Compound	Space group	Method	Result
Cu13Au2	P-1, #2	DFT (r2SCAN)	per-atom electron population of the occupied Cu(3d) states 9.8; occupied Cu 3d band centre relative to E_F -2.87 eV; per-atom electron population of the occupied Au(5d) states 9.7; occupied Au 5d band centre relative to E_F -5.25 eV
AuCr2HS4	P-6m2, #187	DFT (r2SCAN)	per-atom electron population of the occupied S(3p) states 4.7; S 3p-band center vs. VBM (occupied states) -3.22 eV
BaAu2SiTe4	I-42m, #121	r²SCAN+rVV10	per-atom electron population of the occupied Ba(5p) states 6.0; occupied Ba 5p band centre relative to E_F -14.27 eV; per-atom electron population of the occupied Au(5d) states 9.8; occupied Au 5d band centre relative to E_F -4.24 eV; per-atom electron population of the occupied Si(3p) states 2.5; per-atom electron population of the occupied Te(5s) states 1.8
Sr2CoSnO6	P4/mmm, #123	r²SCAN+U	per-atom electron population of the occupied Co(3d) states 6.7; occupied Co 3d band centre relative to E_F -5.31 eV; per-atom electron population of the occupied Sn(5s) states 0.5; occupied Sn 5s band centre relative to E_F -7.76 eV; per-atom electron population of the occupied Sn(5p) states 0.9; occupied Sn 5p band centre relative to E_F -4.95 eV
FeRh5Al6	Immm	DFT (r2SCAN)	per-atom electron population of the occupied Fe(3d) states 7.2; occupied Fe 3d band centre relative to E_F -1.42 eV; per-atom electron population of the occupied Rh(4d) states 8.5; occupied Rh 4d band centre relative to E_F -3.37 eV; per-atom electron population of the occupied Al(3p) states 2.1; occupied Al 3p band centre relative to E_F -4.48 eV
Sc3Ni2Ir	P-3m1, #164	DFT (r2SCAN)	per-atom electron population of the occupied Sc(3d) states 1.9; occupied Sc 3d band centre relative to E_F -2.48 eV; per-atom electron population of the occupied Ni(3d) states 8.9; occupied Ni 3d band centre relative to E_F -2.04 eV; per-atom electron population of the occupied Ir(5d) states 8.1; occupied Ir 5d band centre relative to E_F -3.14 eV
ZrNb3Ga2C2	P3m1, #156	DFT (r2SCAN)	per-atom electron population of the occupied Zr(4d) states 3.0; occupied Zr 4d band centre relative to E_F -2.90 eV; per-atom electron population of the occupied Nb(4d) states 4.1; occupied Nb 4d band centre relative to E_F -3.18 eV; per-atom electron population of the occupied Ga(4s) states 1.2; occupied Ga 4s band centre relative to E_F -6.33 eV
Rb2Se2S	Cmc21, #36	r²SCAN+rVV10	per-atom electron population of the occupied Rb(4p) states 6.0; Rb 4p-band center vs. VBM (occupied states) -10.87 eV; per-atom electron population of the occupied Se(4p) states 4.7; Se 4p-band center vs. VBM (occupied states) -1.85 eV; per-atom electron population of the occupied S(3p) states 4.3; S 3p-band center vs. VBM (occupied states) -3.56 eV
K2BiIO6	Fm-3m, #225	DFT (r2SCAN)	per-atom electron population of the occupied K(3p) states 6.0; K 3p-band center vs. VBM (occupied states) -11.64 eV; per-atom electron population of the occupied Bi(6s) states 1.7; Bi 6s-band center vs. VBM (occupied states) -7.57 eV; per-atom electron population of the occupied Bi(6p) states 1.2; Bi 6p-band center vs. VBM (occupied states) -4.74 eV
SrBiOsO6	P-31c	DFT (r2SCAN)	per-atom electron population of the occupied O(2p) states 4.9; occupied O 2p band centre relative to E_F -3.70 eV
Cr2NiPd9	P4/mmm, #123	DFT (r2SCAN)	per-atom electron population of the occupied Cr(3d) states 4.8; occupied Cr 3d band centre relative to E_F -1.85 eV; per-atom electron population of the occupied Ni(3d) states 8.7; occupied Ni 3d band centre relative to E_F -1.89 eV; per-atom electron population of the occupied Pd(4d) states 9.3; occupied Pd 4d band centre relative to E_F -2.83 eV
K3Ag3As2	R-3m, #166	r²SCAN+rVV10	per-atom electron population of the occupied As(4p) states 4.4; As 4p-band center vs. VBM (occupied states) -1.43 eV